Calculated properties

IrPdGe (space group P4/nmm, No. 129), Al-on-Ge substitution, 1 of 8 replaced by r²SCAN => density of states within about 0.4 eV of the Fermi level 0.624 states/eV per atom